Computed values

Mo7Ti [P4/mmm, #123]; HSE12s; density of states within about 0.4 eV of the Fermi level 0.435 states/eV per atom
TiHf2N [Immm, #71]; mBEEF; density of states within about 0.4 eV of the Fermi level 0.604 states/eV per atom